DFT results

compound & space group & method & bulk modulus [GPa] \\
\hline
La2AsCl2 & R-3m & LDA & 31 \\